First-principles data

bare Au(111), band of the rock of CH3 bonded to Si (mixed with the antisymmetric Si-C stretch of CH3 bonded to Si; the 2nd highest in wavenumber of 3 such; 2 modes per cell) at the reacting site after the step SiMe3(NMe2) → SiMe3* + NMe2*, 1.2 nm² cell by PBEsol (remark: not checked against measurements; the real surface's full reconstruction is left out; the product may have lower forms) -> infrared intensity per cell for polarization perpendicular to the surface 0.2 km/mol
β-Si3N4(0001) with NH2 and NH coverages of 6.0 and 6.0 nm⁻², band of the antisymmetric Si-N stretch of NH bonded to two Si (2 modes per cell) at the reacting site after the step N-H* + HfI4 → N-HfI3* + HI, A_cell = 1.5 nm² by rev-vdW-DF2 (remark: not checked against measurements; the product may have lower forms) -> infrared intensity per cell for polarization perpendicular to the surface 18 km/mol
low-cristobalite SiO2(101) (single-silanol coverage: 4.9 nm⁻²), band of the antisymmetric Si-Cl stretch of Cl bonded to Si (mixed with the skeletal bend at Si bonded to three Cl and O; 3 modes per cell) at the reacting site after the step Hf-O-H* + SiCl4 → Hf-O-SiCl3* + HCl (earlier: HfCl4 binds at O-H and loses Cl as HCl, then H2O replaces the grafted group's Cl with OH, releasing HCl (three times)), A_cell = 1.6 nm² by r²SCAN+rVV10 (remark: not checked against measurements; the product may have lower forms) -> infrared intensity per cell for polarization perpendicular to the surface 180 km/mol
pristine Ru(0001) slab, band of the skeletal bend at N bonded to two C, Hf and Ru (the lower in wavenumber of 2 such; one mode per cell) at the reacting site after the step Hf(NMe2)4 → Hf(NMe2)3* + NMe2*, A_cell = 1.0 nm² by r²SCAN+rVV10 (remark: not checked against measurements; the product may have lower forms) -> infrared intensity per cell for polarization perpendicular to the surface 0.7 km/mol
amorphous InGaZnO4 with 6.9 OH per nm², band of the bend of OH bonded to Ga and In (the higher in wavenumber of 2 such; one mode per cell) at the reacting site after the step O-AlCl2* + H2O → O-AlCl(OH)* + HCl (earlier: AlCl3 monomer binds at O-H and loses Cl as HCl), 1.2 nm² cell by r²SCAN+rVV10 (remark: not checked against measurements; one small patch, and a learned potential made the glass; noisy force constants; the product may have lower forms) -> infrared intensity per cell for polarization perpendicular to the surface 7.1 km/mol
Ir(111), with a quarter layer of O in fcc hollows (2×2), band of the rock of CH2 bonded to two C (mixed with the twist of CH2 bonded to C and Ir; bend of CH bonded to two C and Ru; the higher in wavenumber of 2 such; one mode per cell) at the reacting site after the step Ru(EtCp)2 → C14H17Ru* + H* (Ru(EtCp)2 dissociates at a C-H bond of an ethyl's CH3), 1.0 nm² cell by PBEsol (remark: not checked against measurements; the product may have lower forms) -> infrared intensity per cell for polarization perpendicular to the surface 0.6 km/mol
Si(001)-2×1 with all other surface sites capped by H, band of the rock of GeH3 bonded to Si (mixed with the motion of the slab's own bonds; 4 modes per cell) at the reacting site after the step Ge2H6(g) → GeH3* + GeH3* (at the two atoms of one dimer (bare Si and bare Si)), A_cell = 2.4 nm² by PBEsol (remark: not checked against measurements; the product may have lower forms) -> infrared intensity per cell for polarization perpendicular to the surface 0.7 km/mol
(0001)-oriented α-Al2O3 with a hydroxylated surface (15.3 bridging OH sites/nm²), band of the O-H stretch of OH bonded to two Al (mixed with the O-H stretch of weakly hydrogen-bonded OH bonded to two Al; one mode per cell) at the reacting site before the step O-H* + (O)2MoF4* → (O)3MoF3* + HF (earlier: MoF6 binds at O-H and loses F as HF, then the grafted group loses F as HF to another O-H), A_cell = 1.4 nm² by r²SCAN+rVV10 (remark: not checked against measurements) -> infrared intensity per cell for polarization perpendicular to the surface 2.3 km/mol
hydroxylated monoclinic HfO2(001) (bridging OH density 7.6 nm⁻²), band of the O-H stretch of OH bonded to two Hf and Mo (one mode per cell) at the reacting site before the step O-H* + O-MoO2Cl* → (O)2MoO2* + HCl (earlier: MoO2Cl2 binds at O-H and loses Cl as HCl), A_cell = 1.1 nm² by r²SCAN+rVV10 (remark: not checked against measurements) -> infrared intensity per cell for polarization perpendicular to the surface 6.2 km/mol
pristine Al(111) slab, band of the symmetric N-C stretch of CH3 bonded to N (4 modes per cell) at the reacting site after the step Hf(NMe2)4 → Hf(NMe2)3* + NMe2*, A_cell = 1.1 nm² by rev-vdW-DF2 (remark: not checked against measurements; the product may have lower forms) -> infrared intensity per cell for polarization perpendicular to the surface 57 km/mol
pristine Mo(110) slab, band of the antisymmetric W-F stretch of F bonded to Mo and W (2 modes per cell) at the reacting site after the step WF6 → WF5* + F*, A_cell = 1.1 nm² by r²SCAN+rVV10 (remark: not checked against measurements; the product may have lower forms) -> infrared intensity per cell for polarization perpendicular to the surface 0.3 km/mol
Si0.5Ge0.5(100) with OH on the Si atom and H on the Ge atom of every dimer, alternating sides along the row, band of the antisymmetric Hf-Cl stretch of Cl bonded to Hf (mixed with the motion of the slab's own bonds; 2 modes per cell) at the reacting site after the step O-H* + HfCl4 → O-HfCl3* + HCl, A_cell = 1.2 nm² by PBEsol (remark: not checked against measurements; one random arrangement of the alloy; the product may have lower forms; less sure, as it couples to atoms that were held; rough, from few k-points) -> in-plane IR intensity per cell (x + y) 120 km/mol
NH2/H-terminated AlN(10-10) (one NH2 on each surface Al, one H on each surface N), band of the umbrella of CH3 bonded to N (mixed with the antisymmetric deformation of CH3 bonded to N; 6 modes per cell) at the reacting site after the step N-H* + Hf(NMe2)4 → N-Hf(NMe2)3* + HNMe2, A_cell = 0.9 nm² by r²SCAN+rVV10 (remark: not checked against measurements; noisy force constants; the product may have lower forms) -> infrared intensity per cell for polarization perpendicular to the surface 1.1 km/mol
bare Ge(100), with buckled dimers (p(2×2)), band of the antisymmetric N-C stretch of CH3 bonded to N (mixed with the rock of CH3 bonded to N; the lower in wavenumber of 2 such; one mode per cell) at the reacting site after the step Hf(NMe2)4 → Hf(NMe2)3* + NMe2*, 1.3 nm² cell by PBEsol (remark: not checked against measurements; another conformer than in r2SCAN+rVV10; the product may have lower forms; rough, from few k-points) -> in-plane IR intensity per cell (x + y) 2.8 km/mol